Calculated properties

Crystal; Case; Theory; Remark; Result
reaction BOCH(CH2N(CH3)2)(CH3)* → dmap* + B* on Cu(111); dmap: 1-dimethylamino-2-propoxide; optB88-vdW//rev-vdW-DF2; not checked against measurements; reaction energy for separately adsorbed reactants and products 2.06 eV
elementary step Ta(CH3)2Cl* → Ta(CH3)2* + Cl* on the N-terminated (10-11) surface of ε-phase TaN; -; RPBE//rev-vdW-DF2; this method puts whole depositions too far uphill; reaction energy for separately adsorbed reactants and products -0.45 eV
reaction Ru(C2H5)(Cp)* → Ru(Cp)* + C2H5* on Ru(0001); -; RPBE//rev-vdW-DF2; this method puts whole depositions too far uphill; reaction energy for separately adsorbed reactants and products -0.72 eV
amorphous Si44N62H26 (a model of SiN:H at 20 at.% H concentration); reaction Si-N + H2O → Si-OH + H-N of one molecule with one Si-N bond, at one 1.71 Å bond picked as typical, with the attacked Si bonded to 4 N, and the leaving N to 3 Si at angles of 111° and 131° to the bond; r²SCAN on r²SCAN+rVV10 geometries; "the same calculation in r2SCAN+rVV10 missed its lab check on reaction energies; the glass is a bond-switching model; other bonds change too; the attacked bond doesn't fully break"; reaction energy relative to the gas-phase molecule and the pristine glass (negative = exothermic) 1.27 eV
amorphous SiO2 with 4.1 OH/nm²; "reaction [C2H2N3]* + HfCl4 → Cl* + [C2H2N3]HfCl3 at a full inhibitor layer of 1,2,4-triazole (bound by triazole + OH* → C2H2N3* + H2O; 3.4 per nm²), 1.45 nm² cell"; ωB97M-V//r²SCAN+rVV10; "not checked against measurements; one patch of a glass that a learned potential made; the slab has a lower form"; "reaction energy with the products still adsorbed, referenced to the separated reactants -0.71 eV; net reaction energy with reactants and products at infinite separation 0.25 eV"
amorphous TiO2 with 4.1 OH per nm²; reaction Ru(acac)3 → Ru(acac)2* + acac* (Ru(acac)3 = tris(acetylacetonato)ruthenium), 1.46 nm² cell; optB88-vdW//r²SCAN+rVV10; "not checked against measurements; one patch of a glass that a learned potential made"; reaction energy with the products still adsorbed, referenced to the separated reactants -1.10 eV
clean Co(0001) surface; "reaction Hf(NMe2)4 → C8H23HfN4* + H* (by C-H scission; Hf(NMe2)4 = tetrakis(dimethylamido)hafnium) at a full inhibitor layer of aniline (bound by aniline → C6H6N* + ½ H2; 2.0 per nm²), less one molecule per cell,, 1.47 nm² cell"; r²SCAN+rVV10; "not checked against measurements; no path to this product was searched"; reaction energy with the products still adsorbed, referenced to the separated reactants -1.83 eV
hydrogen-passivated (2×1) reconstruction of the silicon (001) surface, outside the reaction site; "reaction SiHCl(g) → SiHCl* (addition to dangling bonds; the Si atom bridges the two sites) at the two atoms of one dimer (bare Ge and bare Ge), 2.36 nm² cell"; HSE06-D3(BJ)//r²SCAN+rVV10; "not checked against measurements; other bonds change too"; energy change on going from the separated reactants to the product -2.23 eV
reaction 2 NH* → NH2* + N* on Mo/N-terminated β-Mo2N(001); -; optB88-vdW//rev-vdW-DF2; not checked against measurements; reaction energy for separately adsorbed reactants and products 0.20 eV
CpH(ads) → Cp(ads) + H(ads) on Mo(321); -; optB88-vdW//rev-vdW-DF2; not checked against measurements; reaction energy for separately adsorbed reactants and products -1.09 eV
reaction Al(CH2CHCH2)(N(CH3)2)2* → Al(CH2CHCH2)(N(CH3)2)* + N(CH3)2* on Al/Co-terminated CoAl(110); -; RPBE//rev-vdW-DF2; "this method puts whole depositions too far uphill; the program warned about an electronic state"; reaction energy for separately adsorbed reactants and products 0.24 eV
TaI2(ads) → TaI(ads) + I(ads) on Si-terminated TaSi2(10-12); -; RPBE//rev-vdW-DF2; "this method puts whole depositions too far uphill; the surface itself rearranges"; reaction energy for separately adsorbed reactants and products -0.42 eV